| Compound | Symmetry | System | Functional | ΔE$_{f}$ [eV atom⁻¹] |
|---|---|---|---|---|
| Mg$_{3}$MnScN$_{4}$ | P2/m | - | r²SCAN | -1.06 |
| YNiZn$_{4}$ | P$\bar{6}$m2 | - | r²SCAN | -0.35 |
| UMnIrSn | F$\bar{4}$3m | without spin polarization | r²SCAN | 0.07 |
| Zr$_{3}$MoN$_{5}$ | Cmcm | - | r²SCAN | -1.48 |
| Cu4MgSc4Ti2S12 | R-3m | - | r²SCAN | -1.47 |
| MnAuF3 | P1 | - | r2SCAN+U | -2.18 |
| Mn$_{5}$PtAs$_{2}$ | P4mm | - | r2SCAN+rVV10 | -0.24 |
| Ni$_{2}$PtO$_{4}$ | P222$_{1}$ | - | r2SCAN+U | -0.98 |
| YBiIn$_{2}$O$_{6}$ | P2$_{1}$/m | - | r2SCAN+rVV10 | -2.24 |
| As$_{2}$PoSe$_{2}$ | R$\bar{3}$m | - | r2SCAN+D4 | -0.02 |
| tin(IV) nitride | Cmmm | - | r2SCAN+rVV10 | 0.37 |
| TiNbSn$_{2}$ | Pmm2 | - | r²SCAN | -0.24 |
| VPd3S | Cc | - | r²SCAN | -0.29 |
| NbCO$_{4}$ | P2$_{1}$/c | - | r2SCAN+rVV10 | -2.17 |
| MgZn$_{3}$S$_{4}$ | P$\bar{4}$3m | - | r²SCAN | -1.14 |
| Ti2VO5 | Cc | - | r2SCAN+U | -3.02 |
| CoSiO4 | I-4 | - | r²SCAN | -1.79 |
| Cs$_{2}$CaMgMn$_{2}$Bi$_{4}$ | P4$_{2}$/mcm | - | r²SCAN | -0.41 |
| Cu$_{11}$O$_{5}$ | P$\bar{1}$ | - | r²SCAN | -0.37 |
| Zr$_{3}$Nb$_{2}$PtSn$_{2}$ | I4/m | - | r²SCAN | -0.50 |
| Ba$_{3}$MoS$_{6}$ | P$\bar{1}$ | - | r²SCAN | -1.56 |
| LaCu$_{3}$O$_{2}$(CO$_{3}$) | P2$_{1}$/c | - | r2SCAN+rVV10 | -1.67 |
| TiTaC$_{2}$ | R$\bar{3}$m | - | r²SCAN | -0.90 |
| MgGa$_{2}$GeN$_{4}$ | Pnma | - | r²SCAN | -0.66 |